Task: estimate the GFN1-xTB (tight binding) result for SnGe (#156).
Answer: atomic volume 29 Å3/atom

Task: estimate the vdW-DF-cx result for titanium orthosilicate (TiSiO4) (#65) ((001) plane strained biaxially by -1.5%).
Answer: atomic volume 9 Å3/atom

Q: What does PET-OMat-S (machine-learned potential) give for Sr2PbTi3O9 (#123) (external pressure of 4 GPa)?
A: The atomic volume is 12 Å3/atom.

Task: estimate the DFT (PBE) result for SnSiO4 (C2) (-2% biaxial strain in the (001) plane).
Answer: energy relative to the unstrained structure 2.857 meV per atom and average in-plane stress (σxx + σyy)/2 (tensile > 0) -0.959 GPa